Simulation summary

InPdMg5 (P4/mmm, tetragonal), Ag(In), 1 in 4
functional: DFT (PBEsol)
mean density of states in a window of roughly ±0.4 eV centred on E_F: 0.379 states/eV per atom

Sc6P2As3Sb (C2/m, monoclinic)
functional: WC
calculated band gap: 0.00 eV

Y2Pt3CuGe4 (P-4m2), neutral Ge vacancy (site 1 of 3), 30-atom cell
functional: r2SCAN meta-GGA
average nearest-neighbor outward relaxation at the defect site: -0.056 Å
maximum atomic displacement in the host lattice: 0.101 Å

tetragonal PtS, Zr(Pt), 1 in 16
functional: r2SCAN meta-GGA
energy of substitution: -1.01 eV

bowieite (Rh2S3), (010) surface, 8.9 Å film
functional: DFT (PBEsol)
E_vac − E_F: 5.56 eV

ZnCaPH (P6_3mc, hexagonal)
functional: r2SCAN+rVV10
calculated lowest direct bandgap: 2.429 eV

Hf4GaAsN2 (P-6m2), neutral Ga-on-Hf antisite (site 1 of 2), 32-atom cell, from the pure elements
functional: HSE06 hybrid DFT
remark: doubtful: it includes the strain energy of another functional's geometry
formation energy E_f: 4.34 eV

In2ZnPdPt2Hf3, (010) surface slab, about 13 Å thick ({10-10} on the underlying hexagonal axes), with Tl for the outermost In
functional: r2SCAN meta-GGA
mean density of states in a window of roughly ±0.2 eV centred on E_F: 0.615 states/eV per atom

RhTi3Hf2 (R-3m, rhombohedral), Ru(Rh), 1 in 4
functional: r2SCAN meta-GGA
cell parameter a: 5.554 Å
lattice parameter c: 12.09 Å
average distance from the dopant site to its 6 nearest neighbors: 2.553 Å
change in average atomic volume: -0.091 %

B2CS (I-42d, tetragonal)
functional: PBEsol+D3(BJ)
optical transition energy (median): 7.170 eV

Hf2FeCu (P4/mmm)
functional: HSE12
magnetic moment per atom: 0.14 μ_B/atom

NbSiC2 (100) surface (Pmn2_1, orthorhombic), 9.5 Å film
functional: HISS
mean density of states in a window of roughly ±0.2 eV centred on E_F: 0.169 states/eV per atom

Mg2Zn2S3Te (P3m1), neutral F interstitial, 32-atom cell, from the pure elements
functional: PBEsol+D3(BJ)
formation energy E_f: -4.37 eV

Bi2O2Se (I4/mmm, tetragonal), Y(Bi), 1 in 10
functional: DD-RSH-CAM
calculated largest gap near E_F: 1.448 eV
calculated occupied-unoccupied gap: 1.448 eV

B20 AlPt (001) surface (P2_13, cubic), 9.7 Å film
functional: r2SCAN meta-GGA
mean density of states in a window of roughly ±0.2 eV centred on E_F: 0.275 states/eV per atom

Ga3Zn6Sr2 (10-10) surface (P-62m, hexagonal), 13.3 Å film
functional: r2SCAN meta-GGA
mean density of states in a window of roughly ±0.2 eV centred on E_F: 0.397 states/eV per atom